Computed values

formula & symmetry & system & functional & result & observed \\
\hline
8H-silicon carbide & No. 186 & +3% (0001) biaxial strain & r2SCAN & average high-frequency dielectric constant 6.756 & unstrained SiC (phase not stated): electronic permittivity = 6.7 (approximate) \\
rocksalt lanthanum nitride & No. 225 & uniaxial strain ∥ [001]: -1.2% & PBEsol & ρ 7.062 g/cc; average nearest-neighbor distance 2.593 Å; minimum first-shell distance around N 2.593 Å; maximum first-shell bond length around nitrogen 2.633 Å; average lateral strain 0.356 % & unstrained LaN (cubic, Fm-3m): density = 6.85 g/cm³ (theoretical (fully dense) density) \\
InGaP2 & P3m1 & - & PBEsol & lowest ω_opt(Γ) (< 0 if imaginary) 60.44 cm-1 & - \\
Pb2TiVSe6 & No. 25 & - & LDA & density of states at the Fermi energy 0.296 states/eV per atom; spin polarization ratio near the Fermi energy 65.00 %; largest local spin magnetic moment μ_spin 0.883 μB & - \\